With DD-PBE0 on HSE06 geometries, we obtain for substitutional Ni in Si (silicon) (charge +1, spin 1/2, about C3v symmetry, nucleus: Si with 4 Si at 2.36 Å, 7.64 Å from the atom with the most spin, mean of 3 alike) (remark: sensitive to the k-mesh; the isotropic part lacks core polarization) an isotropic ²⁹Si hyperfine coupling a of -3.63 MHz and an axial ²⁹Si hyperfine coupling b (A∥ = a + 2b) of -1.33 MHz.